Simulation summary

gaseous Mo(NMe2)3, name: tris(dimethylamido)molybdenum by binary-encounter-Bethe (BEB) theory on Hartree-Fock orbitals with an ωB97M-V threshold (remark: not checked against measurements) → total electron-impact ionization cross section Q_ion(10 eV) 0.779 Å²